DFT results

Calculations on V substituting for Hf (site 5 of 5) in Hf5Se7Te3 (P3m1) (1 in 15) with HSE06+D3(BJ) yield a net spin moment of the cell of 1.454 μB and a largest spin moment on one atom of 1.910 μB.
With HSE06, we obtain for a monoclinic TaSnO3(100) slab (No. 5) (5.2 Å thin film) a calculated smallest direct gap of 1.931 eV.
Calculations on Zn incorporated on the Cr sublattice in cubic NbCrBa2O6 (No. 225) (site fraction 1/4) with PBEsol (remark: not the ground state) yield a net spin moment of the cell of 8 μB and a largest spin moment on one atom of 2.167 μB.
With r2SCAN, we obtain for Rh incorporated on the Ir sublattice in A15 IrTi3 (site fraction 1/8) a substitution energy of 0.8 eV.
Calculations on a (0001) film of HfSi2 (about 11 Å thick, with Nb for the outermost Hf) with PBEsol+DMFT yield a largest lasting moment of a d shell in the paramagnet of 0.215 μB, a largest instantaneous moment of a d shell of 1.757 μB and a mass enhancement of the quasiparticles of 1.068.
Calculations on a triclinic Ba2PN3(001) slab (No. 2) (6.3 Å thin film) with PBEsol yield a calculated band gap of 0.6 eV.
Calculations on Zn2OS (I-42d) with SevenNet-0 (machine-learned potential) yield an energy of formation of -1.1 eV/atom.
With rev-vdW-DF2, we obtain for a neutral W interstitial in W4C3 (R-3m) (28-atom cell, C-rich) (remark: doubtful: it includes the strain energy of another functional's geometry) a defect formation energy of 10.3 eV.
With HSE06, we obtain for monoclinic Zn2HgSe3 (No. 9) a calculated band gap of 1.4 eV.
Calculations on a rhombohedral GdKS2(11-20) slab (No. 166) (6.1 Å thin film) with SevenNet-0 (machine-learned potential) yield a surface energy of 0.7 J/m2.
Calculations on the (010) surface of AgInSTe (Cc) (13.0 Å film) with PBEsol yield a surface energy of 0.3 J/m2.
Calculations on a tetragonal ScLaP(100) slab (No. 139) (6.3 Å thin film) with HISS+SOC (remark: doubtful: it includes the strain energy of another functional's geometry) yield a surface energy of 1.0 J/m2.
With r2SCAN, we obtain for Sb incorporated on the Te sublattice (site 5 of 5) in trigonal Sn4Ge2STe5 (No. 156) (site fraction 1/20) a mean distance from the doped site to its 6 nearest neighbours of 3.078 Å and a change in volume per atom of -0.262 %.
Calculations on a neutral missing W atom in cubic WScF6 (No. 225) (relative to the pure elements, supercell of 32 atoms) with r2SCAN yield a defect formation energy of -1.0 eV.
With PBEsol, we obtain for Sb incorporated on the Mo sublattice (8-fold site) in a sheet of MoSTe (site fraction 1/12) a substitution energy of 4.6 eV.
With LDA, we obtain for SrCd2 (Imma) (remark: doubtful: it includes the strain energy of another functional's geometry) an energy of formation of -0.3 eV/atom.
Calculations on an orthorhombic Ag6Au2Sb(010) slab (No. 71) (4.3 Å thin film) with PBEsol (remark: doubtful) yield a work function of 4.2 eV.
With MACE-MPA-0 (machine-learned potential), we obtain for tetragonal GaZrSe (No. 129) an energy of formation of -1.0 eV/atom.
Calculations on Si incorporated on the Cd sublattice in chalcopyrite CdGeP2 (No. 122) (site fraction 1/10) with PBEsol yield a substitution energy of 1.6 eV.
With PET-OMAD-S (machine-learned potential), we obtain for a neutral missing Y atom in cubic In3YN4 (No. 221) (relative to the pure elements, supercell of 32 atoms) a defect formation energy of 9.6 eV.
With r2SCAN, we obtain for tetragonal AuRh2Zr2 (No. 127) a volume of 18 Å³/atom.
Calculations on a trigonal Cu3Ag2Co(10-10) slab (No. 164) (6.9 Å thin film) with r2SCAN yield a work function of 4.4 eV.
Calculations on triclinic Cd2PbSnBr4I4 (No. 2) with r²SCAN+rVV10 yield a density of 5.384 g/cm³, a mean distance to the nearest neighbour of 2.915 Å, a lattice constant a of 7.860 Å, a lattice constant b of 7.974 Å, a lattice constant c of 8.533 Å and a mean distance from Pb to its 6 nearest neighbours of 3.093 Å.
With optB88-vdW, we obtain for Rh incorporated on the Co sublattice (next to 5 Hf and 2 Zr) in orthorhombic Co2ZrHf3 (No. 26) (site fraction 1/8) a density of states within about 0.4 eV of the Fermi level of 0.780 states/eV per atom.
With HSE06, we obtain for orthorhombic CuPt3Ca3 (No. 63) a density of states within about 0.4 eV of the Fermi level of 0.298 states/eV per atom.
With r2SCAN, we obtain for Ga4Al3P3As4 (Cm) a calculated widest gap near the Fermi level of 1.721 eV and a calculated gap between filled and empty levels of 1.721 eV.
Calculations on a 2D slab of rhombohedral NbS2 (No. 160) (2L) with r²SCAN+D3(BJ) yield a density of states within about 0.2 eV of the Fermi level of 0.615 states/eV per atom.
Calculations on the (10-10) surface of hexagonal ZrO (P-62m) (7.6 Å film) with HISS (remark: doubtful: it includes the strain energy of another functional's geometry) yield a surface energy of 2.7 J/m2.
Calculations on a tetragonal Ba4SbTe2Br(100) slab (No. 139) (13.8 Å thin film) with SCAN yield an ionization energy of 3.4 eV.
Calculations on tetragonal Au2SrBa4O8 (No. 139) with HSE06 yield a calculated band gap of 2.8 eV.
With r²SCAN+D3(BJ), we obtain for Se substituting for Te (6-fold site) in rhombohedral Bi2Te3 (R-3m) (1 in 21) a lattice constant a of 4.380 Å, a lattice constant c of 31.32 Å, a mean distance from the doped site to its 6 nearest neighbours of 3.158 Å and a change in volume per atom of -0.838 %.
With HSE06, we obtain for O incorporated on the N sublattice (next to 1 Hf and 5 Zr) in orthorhombic Zr3HfN2 (No. 38) (site fraction 1/8) a substitution energy of -1.5 eV.